Simulation summary

crystal	symmetry	system	functional	remark	result
Sc7CoBr12	R-3	-	DFT (r2SCAN)	-	cell parameter a 13.91 angstrom; cell length c 9.668 angstrom
CdZnSSe	Pmm2	B substituting for Zn (site 2 of 3), 1 in 6	r2SCAN+D4	doubtful: the moment doesn't fit the electron count, so bands are partly filled on this k-mesh	net spin magnetisation per cell 0.512 Bohr magnetons; max. atomic spin moment ms 0.116 Bohr magnetons
(110)-oriented Hf2TaAu surface	P4/mmm	9.5 Å thin film	hybrid DFT (HSE06)	-	computed bandgap energy 0.00 eV
CaAlSi	I4_1md	-	DFT (PBEsol)	-	frequency of the lowest Γ-point optical mode (negative values denote imaginary frequencies) 119.2 1/cm
Ni6Zn2N	P4/mmm	Co at the Zn position (Co_Zn), sublattice concentration 1/8	hybrid DFT (HSE06)	-	net spin magnetisation per cell 10.66 Bohr magnetons; max. atomic spin moment ms 2.353 Bohr magnetons
(11-20)-oriented RbMoTeO6 surface	P312	5.3 Å thin film	TM	doubtful: the cell's symmetry or starting geometry may have kept it from a lower structure	D(E) averaged from about 0.2 eV below to about 0.2 eV above EF 0.046 states/eV per atom
CaH4SeO6	C2/c	S at the O position (S_O) (next to 2 H and 1 Se), sublattice concentration 1/12	DFT (r2SCAN)	-	strong optical absorption onset E_onset at 10 μm⁻¹ 5.247 eV; reflectance R at λ = 589 nm 7.848 %; refractive index at 589 nm 1.778; extinction coefficient at 589 nm 0.000; refractive index at 193 nm 1.922; extinction coefficient at 193 nm 0.625
TiNb3Ga2	Cmmm	-	hybrid DFT (HSE06)	-	D(E) averaged from about 0.2 eV below to about 0.2 eV above EF 0.574 states/eV per atom
MgVPd14	P4/mmm	Ag substituting for Pd (site 1 of 5), 1 in 28	r2SCAN+D3(BJ)	-	D(E) averaged from about 0.4 eV below to about 0.4 eV above EF 1.085 states/eV per atom; spin polarisation in the vicinity of the Fermi level 19.64 %; max. atomic spin moment ms 1.708 Bohr magnetons
Hf4Zr2CO2	C2/m	-	SevenNet-0 (machine-learned potential)	-	E_f -1.37 eV per atom
Pb4SnSe4Te	R-3m	(11-20) surface, 8.7 Å film	DFT (r2SCAN)	-	average nearest-neighbor distance ⟨dNN⟩ 2.852 angstrom; extent of the slab's atomic coordinates along the surface normal 7.053 angstrom; smallest interatomic separation 2.746 angstrom
Hf3P	Cmcm	(010) surface, 15.4 Å film	hybrid DFT (HSE06)	-	work function φ 4.01 eV
Sb2Se3	P2_1/c	two-dimensional crystal, 2 monolayers	r2SCAN+D3(BJ)	-	hole effective mass mh* harmonically averaged over directions 0.436 m₀
BaCa2LaNi	P4/mmm	neutral Ni vacancy, 30-atom cell, from the pure elements	hybrid DFT (HSE06)	doubtful: it includes the strain energy of another functional's geometry	E_form 0.50 eV
Nb5Te4	I4/m	Mg at the Nb position (Mg_Nb) (7-fold site), sublattice concentration 1/15	vdW-DF2	doubtful: it includes the strain energy of another functional's geometry	energy of substitution -3.88 eV
RbCN5O2	P1	Si at the N position (Si_N) (site 4 of 5), sublattice concentration 1/20	DFT (r2SCAN)	-	energy of substitution -2.86 eV
SrPb2Te3	P-3m1	(10-10) surface, 11.9 Å film	DFT (PBEsol)	-	computed smallest direct gap 0.618 eV
Sr4RuGaO8	Cmmm	-	SevenNet-l3i5 (machine-learned potential)	not the ground state	GH 51.67 GPa; Hill Young's modulus EH 134.3 GPa; polycrystalline Poisson's ratio ν (Hill average) 0.300
InSb-IV	Cmcm	Ag at the In position (Ag_In) (site 2 of 2), sublattice concentration 1/12	vdW-DF-cx	-	D(E) averaged from about 0.4 eV below to about 0.4 eV above EF 0.381 states/eV per atom
La2AgGa2	C2/m	-	DFT (PBEsol)	-	D(E) averaged from about 0.4 eV below to about 0.4 eV above EF 0.866 states/eV per atom
(110)-oriented VCo4Al5 surface	P4/mmm	4.0 Å thin film	DFT (PBEsol)	-	work function φ 4.67 eV
WCoPt	Imm2	neutral W on the Pt site (W_Pt), 27-atom supercell	DFT (LDA)	-	D(E) averaged from about 0.4 eV below to about 0.4 eV above EF 0.893 states/eV per atom
InGeS3	-	two-dimensional crystal	r2SCAN+D3(BJ)-ATM	-	computed largest Eg near the Fermi energy 2.186 eV; computed energy of the lowest unoccupied state relative to the highest occupied state 2.186 eV
(001)-oriented Ta2Ru surface	I4/mmm	14.5 Å thin film	HISS+SOC	-	work function φ 4.24 eV